Computed values

Task: estimate the PW91 result for a 2D sheet of cobaltous chloride (remark: without LO-TO splitting).
Answer: ω_max(Γ) 252 cm⁻¹

Q: What does PBEsol give for trigonal GaAlP2 (P3m1, no. 156)?
A: The formation energy per atom is -0.49 eV/atom.